DFT results

Calculations on monoclinic Cd4Hg2Se2Te3S (C2) with HSE06 yield a ΔE_f of -0.5 eV per atom.